Simulation summary

| compound | case | method | remark | result |
|---|---|---|---|---|
| gaseous AsH2(NiPr2) | name: (diisopropylamino)arsine | ωB97M-V//ωB97X-D3(BJ) | not checked against measurements; the ion is at best metastable | adiabatic ionisation potential (AIP) 7.34 eV; adiabatic EA -0.63 eV |
| gaseous Fe(CO)2(NCMe) | name: (acetonitrile)dicarbonyliron | ωB97M-V//ωB97X-D3(BJ) | not checked against measurements | adiabatic ionization energy (rearranged cation) 5.53 eV |
| gaseous TeH(NEt2) | name: (diethylamido)hydridotellurium | PBE0-D3(BJ)//ωB97X-D3(BJ) | not checked against measurements; the ion is at best metastable | adiabatic ionisation potential (AIP) 7.14 eV |
| gaseous MoCl5(OSiMe3) | name: pentachloro(trimethylsiloxo)molybdenum | PBE0-D3(BJ)//ωB97X-D3(BJ) | not checked against measurements; the ion is at best metastable | adiabatic ionisation potential (AIP) 9.14 eV |